We ran r2SCAN meta-GGA on gallium substituting for silicon paired with arsenic substituting for silicon in 4H-silicon carbide (P6$_{3}$mc, #186) (4H, q = 0, Si site with 4 C at 1.88–1.89 Å and Si site with 4 C at 1.89–1.90 Å) (remark: such values missed their lab check) and found that its initial-state C 1s core-level binding energy shift relative to the pristine crystal for an atom 1.2 Å from the defect center is 0.36 eV, its average initial-state C 1s core-level shift (CLS, binding-energy scale) from pristine bulk for 2 atoms in the shell 2.5 Å from the defect center, lower in value of the shell's 2 environments is -0.51 eV, its initial-state ΔE$_{B}$(C 1s) w.r.t. perfect crystal (avg. of 2 atoms at r = 2.5 Å from defect center, higher-valued of 2 site types at this r) is 0.85 eV, its initial-state Si 2p core-level binding energy shift relative to the pristine crystal for an atom 2.7 Å from the defect center is -0.06 eV, its initial-state C 1s core-level binding energy shift relative to the pristine crystal for an atom 3.3 Å from the defect center is 0.81 eV and its initial-state C 1s core-level binding energy shift relative to the pristine crystal for an atom 3.4 Å from the defect center is -0.52 eV.